Compound & System & Functional & Remark & Isotropic ²⁵Mg hyperfine coupling a [MHz] & Axial ²⁵Mg hyperfine coupling b (A∥ = a + 2b) [MHz] \\
\hline
magnesium oxide (MgO) & point defect Pb_Mg, charge +1, spin 1/2, about Oh symmetry, nucleus: Mg with 6 O at 2.03 to 2.11 Å, 4.27 Å from the atom with the most spin, mean of 6 alike & PBEsol on HSE06 geometries & the isotropic part lacks core polarization & -4.65 & -0.39 \\